Computed values

r²SCAN+rVV10 gives the reaction CH3O3S* + H2 → MeSO3H + H* at a full inhibitor layer of methanesulfonic acid (bound by MeSO3H → CH3SO3* + ½ H2; 5.6 per nm²) on clean TiN(100) (lateral cell area: 1.78 nm²) (remark: this method missed its lab check on layers' densities and losses) a barrier height measured from the adsorbed state of 2.66 eV, a TS energy relative to separated reactants of 2.60 eV, a ΔE$_{rxn}$ (separated reactants → adsorbed products) of 2.10 eV, a net reaction energy with reactants and products at infinite separation of 3.37 eV and a desorption energy E$_{des}$ of the gas-phase product of 1.27 eV.

r²SCAN+rVV10 gives the reaction Cl* + Hf(NEtMe)4 → NEtMe* + HfCl(NEtMe)3 (Hf(NEtMe)4 = tetrakis(ethylmethylamido)hafnium) on chlorinated monoclinic HfO2(-111), with 2.3 terminal Cl and 6.9 bridging Cl per nm² (1.31 nm² cell) (remark: this method missed its lab check on barriers; includes the strain of a crowded layer) a barrier height measured from the adsorbed state of 1.59 eV and a TS energy relative to separated reactants of 0.77 eV.

r²SCAN+rVV10 gives the reaction O-H* + Cu(dmap)2 → O-Cu(dmap)* + Hdmap (Cu(dmap)2 = bis(1-dimethylamino-2-propoxo)copper) at a full inhibitor layer of (dimethylamino)trimethylsilane (bound by SiMe3(NMe2) + H* → SiC3H9* + C2H7N; 2.8 per nm²) on a-SiO$_2$ slab with 4.1 surface OH per nm² (lateral cell area: 1.45 nm²) (remark: not checked against measurements; crowded by its periodic images; one patch of a glass that a learned potential made; the slab has a lower form) a barrier height measured from the adsorbed state of 1.93 eV.